Simulation summary

According to r2SCAN on r2SCAN+rVV10 geometries, a surface Ru atom (bonded to H, O and 9 Ru; 1.1 Å below the adsorbate-free surface's top heavy atom; one of 2 alike) beside reacted dicobalt hexacarbonyl tert-butylacetylene (split into C12H9Co2O6 (on O and Ru) and H (on Ru)) on Ru(0001)-(2×2) with 0.25 ML of O in hcp sites (adsorbate coverage of 0.57 per nm²) (remark: other products may be lower) has an atoms-in-molecules (AIM) charge on Ru in the ground state of 0.26 e, a Ru Bader charge (core-hole state, incl. hole charge) of -0.06 e and a range of initial-state Ru 3d5/2 core-level shifts among like atoms (max − min) of 0.08 eV.